Within HSE06 on r²SCAN geometries, an O atom (bonded to 2 In, 1 Ga and 1 Zn; to 1 In, 1 Ga and 1 Zn without the defect; 3.30 Å from the defect) at interstitial H (charge -1; as H on metal; nearest metals Zn at 1.6 Å, In at 2.1 Å, Ga at 2.7 Å, In at 2.8 Å and In at 3.3 Å) in amorphous In-Ga-Zn oxide (In:Ga:Zn = 2:2:1) (remark: such values missed their lab check; a learned potential made the glass; usually not the lowest form at this charge; includes a lasting rearrangement of the glass) is found to have an oxygen-17 quadrupolar coupling C_Q of 0.89 MHz.
Within LAK on r²SCAN geometries, an O atom (bonded to 4 Ga at 1.89 to 2.10 Å) in amorphous GaZnO_x (Ga/Zn = 5/1) (quenched structure 2, no defects) (remark: such values missed their lab check; a learned potential made the glass) is found to have an oxygen-17 quadrupolar coupling C_Q of 2.84 MHz.
Within DFT-r2SCAN, an O atom (bonded to 2 Ga and 1 Zn at 1.79 to 2.34 Å) in In-Ga-Zn oxide (amorphous, 1:3:6 metal atomic ratio) (quenched structure 2, no defects) (remark: such values missed their lab check; a learned potential made the glass) is found to have an oxygen-17 quadrupolar coupling C_Q of 4.74 MHz and an electric-field-gradient (EFG) asymmetry η of 0.87.
An O atom (bonded to 1 In and 3 Zn; 2.47 Å from the defect) at an O vacancy (charge +2; the missing O was bonded to 1 In, 1 Ga and 2 Zn; nearest metals Zn at 2.1 Å, Zn at 2.2 Å, In at 2.4 Å, Ga at 2.5 Å and In at 3.0 Å) in In-Ga-Zn oxide (amorphous, 2:1:3 metal atomic ratio) was studied in LAK on r²SCAN geometries (remark: such values missed their lab check; a learned potential made the glass), where its oxygen-17 quadrupolar coupling C_Q equals 1.37 MHz.